DFT results

YMgI$_{5}$ (space group P2/m), Te incorporated on the I sublattice / the study of a defect (r²SCAN+rVV10, against HSE06's band edges, with one trapped carrier's self-interaction removed) / defect formation energy at mid-gap under the most favorable growth conditions: -0.27 eV
cubic TlI, Te incorporated on the I sublattice / the study of a defect (r²SCAN+rVV10, against HSE06's band edges) / defect formation energy at mid-gap under the most favorable growth conditions: 0.73 eV
Ag$_{2}$HgO$_{2}$ (space group P4$_{3}$2$_{1}$2), H at an interstitial site / the study of a defect (r²SCAN, against HSE06's band edges) / defect formation energy at mid-gap under the most favorable growth conditions: 0.64 eV
Zn3S2F2 (space group I-4m2), Li on Zn's site / the study of a defect (r²SCAN, against HSE06's band edges, with one trapped carrier's self-interaction removed) / defect formation energy at mid-gap under the most favorable growth conditions: 0.57 eV
SrAs$_{4}$ (space group P4$_{1}$2$_{1}$2), H at an interstitial site / the study of a defect (r²SCAN, against HSE06's band edges) / defect formation energy at mid-gap under the most favorable growth conditions: 1.27 eV
ZnBeS$_{2}$ (space group Pna2$_{1}$), Li incorporated on the Be sublattice / the study of a defect (r²SCAN, against HSE06's band edges, with one trapped carrier's self-interaction removed) / defect formation energy at mid-gap under the most favorable growth conditions: -0.40 eV
K2NiF4-type Rb$_{2}$ZnF$_{4}$, Ba incorporated on the Rb sublattice / the study of a defect (r²SCAN, against HSE06's band edges, with one trapped carrier's self-interaction removed) / defect formation energy at mid-gap under the most favorable growth conditions: -0.46 eV
Rb$_{2}$Re$_{3}$Se$_{6}$ (space group C2/c), H at an interstitial site / the study of a defect (r²SCAN, against HSE06's band edges) / defect formation energy at mid-gap under the most favorable growth conditions: 1.27 eV / formation energy of H_i⁺ at the VBM: 0.56 eV